First-principles data

* SmHoIn2O6 in Amm2, gap: HSE06, wavelength: 589, thickness: 500: PBE with independent particles and HSE06's gap, at long wavelengths long-wave refractive index by independent particles 2.08, long-wave birefringence by independent particles 0.085
* Cs2P3 in Fmmm, gap: HSE06, wavelength: 589, thickness: 500: r2SCAN with independent particles and HSE06's gap, at long wavelengths long-wave refractive index by independent particles 2.43, long-wave birefringence by independent particles 0.562
* Lu2TiO5 in C2/m, gap: HSE06, wavelength: 589, thickness: 500: r2SCAN with independent particles and HSE06's gap, at long wavelengths long-wave refractive index by independent particles 2.07, long-wave birefringence by independent particles 0.040
* La2Hf4O11 in Cm, gap: HSE06, wavelength: 589, thickness: 500: r2SCAN with independent particles and HSE06's gap, at long wavelengths long-wave refractive index by independent particles 2.06, long-wave birefringence by independent particles 0.013
* BPO4 in P-43n, gap: G0W0, wavelength: 157, thickness: 500: r2SCAN with independent particles and G0W0's gap, at long wavelengths long-wave refractive index by independent particles 1.44, long-wave birefringence by independent particles 0.000 [measured: BPO4 (I-4): size of the birefringence = 0.0052 (at 1014 nm); BPO4 (quartz type, P3121): refractive index = 1.642 (at 589 nm)]
* CsLiCd3O4 in Cm, gap: HSE06, wavelength: 450, thickness: 500: r2SCAN with independent particles and HSE06's gap, at long wavelengths long-wave refractive index by independent particles 2.06, long-wave birefringence by independent particles 0.029
* Li2TiSiO5 in P4/nmm, gap: HSE06, wavelength: 589, thickness: 500: r2SCAN with independent particles and HSE06's gap, at long wavelengths long-wave refractive index by independent particles 1.80, long-wave birefringence by independent particles 0.086
* KGeCl3 in P21/m, gap: G0W0, wavelength: 589, thickness: 500: r2SCAN with independent particles and G0W0's gap, at long wavelengths long-wave refractive index by independent particles 1.70, long-wave birefringence by independent particles 0.073
* LiMnVO4 in Cmcm, gap: HSE06, wavelength: 589, thickness: 500: r2SCAN+U with independent particles and HSE06's gap, at long wavelengths long-wave refractive index by independent particles 2.09, long-wave birefringence by independent particles 0.071
* SrCa2H4Te in P4/mmm, gap: HSE06, wavelength: 589, thickness: 500: r2SCAN with independent particles and HSE06's gap, at long wavelengths long-wave refractive index by independent particles 2.21, long-wave birefringence by independent particles 0.013
* LuGaO3 in P63/mmc, gap: HSE06, wavelength: 589, thickness: 500: r2SCAN with independent particles and HSE06's gap, at long wavelengths long-wave refractive index by independent particles 1.93, long-wave birefringence by independent particles 0.026
* wurtzite CdSe in P6_3mc, gap: G0W0, wavelength: 589, thickness: 500: r2SCAN+rVV10 with independent particles and G0W0's gap, at long wavelengths long-wave refractive index by independent particles 2.42, long-wave birefringence by independent particles 0.009 [measured: refractive index = 2.5 (300 K), size of the birefringence = 0.019 (wurtzite, single crystal)]
* Cs2CuAuSe6 in C2, gap: HSE06, wavelength: 589, thickness: 500: r2SCAN+rVV10 with independent particles and HSE06's gap, at long wavelengths long-wave refractive index by independent particles 2.76, long-wave birefringence by independent particles 0.675
* SrCu2O3 in Cmmm, gap: own, wavelength: 589, thickness: 500: r2SCAN with independent particles and r2SCAN's gap, at long wavelengths long-wave refractive index by independent particles 2.97, long-wave birefringence by independent particles 1.867
* SrPb2(PF6)F5 in P1, gap: HSE06, wavelength: 589, thickness: 500: r2SCAN+rVV10 with independent particles and HSE06's gap, at long wavelengths long-wave refractive index by independent particles 1.61, long-wave birefringence by independent particles 0.016
* KZnP in P6_3/mmc, gap: HSE06, wavelength: 589, thickness: 500: r2SCAN with independent particles and HSE06's gap, at long wavelengths long-wave refractive index by independent particles 2.62, long-wave birefringence by independent particles 0.669
* CuGe4P3 in Pc, gap: HSE06, wavelength: 589, thickness: 500: r2SCAN with independent particles and HSE06's gap, at long wavelengths long-wave refractive index by independent particles 3.74, long-wave birefringence by independent particles 0.032
* PdBr4 in P2/c, gap: HSE06, wavelength: 589, thickness: 500: r2SCAN with independent particles and HSE06's gap, at long wavelengths long-wave refractive index by independent particles 3.55, long-wave birefringence by independent particles 0.354
* SrZrF6 in Cmme, gap: HSE06, wavelength: 589, thickness: 500: r2SCAN with independent particles and HSE06's gap, at long wavelengths long-wave refractive index by independent particles 1.53, long-wave birefringence by independent particles 0.020
* SnP7 in R-3, gap: HSE06, wavelength: 589, thickness: 500: r2SCAN with independent particles and HSE06's gap, at long wavelengths long-wave refractive index by independent particles 2.80, long-wave birefringence by independent particles 0.129
* KMgSb in P4/nmm, gap: HSE06, wavelength: 589, thickness: 500: r2SCAN with independent particles and HSE06's gap, at long wavelengths long-wave refractive index by independent particles 2.68, long-wave birefringence by independent particles 0.083
* TlCaI3 in Cmcm, gap: HSE06, wavelength: 589, thickness: 500: r2SCAN+rVV10 with independent particles and HSE06's gap, at long wavelengths long-wave refractive index by independent particles 2.14, long-wave birefringence by independent particles 0.023
* TaVH2Se4 in P-6m2, gap: HSE06, wavelength: 589, thickness: 500: r2SCAN+rVV10 with independent particles and HSE06's gap, at long wavelengths long-wave refractive index by independent particles 3.35, long-wave birefringence by independent particles 0.409
* BaTa2O6 in P-31m, gap: HSE06, wavelength: 589, thickness: 500: r2SCAN with independent particles and HSE06's gap, at long wavelengths long-wave refractive index by independent particles 1.91, long-wave birefringence by independent particles 0.061
* YTh2SiN5 in P4/ncc, gap: G0W0, wavelength: 589, thickness: 500: r2SCAN with independent particles and G0W0's gap, at long wavelengths long-wave refractive index by independent particles 2.60, long-wave birefringence by independent particles 0.039
* beta-Mn2V2O7 in C2/m, gap: HSE06, wavelength: 589, thickness: 500: r2SCAN+U with independent particles and HSE06's gap, at long wavelengths long-wave refractive index by independent particles 2.33, long-wave birefringence by independent particles 0.168
* LuSb3F12 in Cm, gap: HSE06, wavelength: 589, thickness: 500: r2SCAN+D3 with independent particles and HSE06's gap, at long wavelengths long-wave refractive index by independent particles 1.67, long-wave birefringence by independent particles 0.061
* LiSrSb in P6_3/mmc, gap: HSE06, wavelength: 589, thickness: 500: r2SCAN with independent particles and HSE06's gap, at long wavelengths long-wave refractive index by independent particles 2.89, long-wave birefringence by independent particles 0.180
* RbNaCu6S4 in P-1, gap: HSE06, wavelength: 589, thickness: 500: r2SCAN with independent particles and HSE06's gap, at long wavelengths long-wave refractive index by independent particles 2.63, long-wave birefringence by independent particles 0.219
* GaPO4 in C2, gap: HSE06, wavelength: 589, thickness: 500: r2SCAN with independent particles and HSE06's gap, at long wavelengths long-wave refractive index by independent particles 1.46, long-wave birefringence by independent particles 0.006 [measured: GaPO4 (cristobalite type): refractive index = 1.56 (at 589 nm)]
* SrTiF5 in C2/c, gap: HSE06, wavelength: 589, thickness: 500: r2SCAN with independent particles and HSE06's gap, at long wavelengths long-wave refractive index by independent particles 1.43, long-wave birefringence by independent particles 0.037
* Na2Li3B5O10 in P2_1/c, gap: HSE06, wavelength: 589, thickness: 500: r2SCAN with independent particles and HSE06's gap, at long wavelengths long-wave refractive index by independent particles 1.56, long-wave birefringence by independent particles 0.107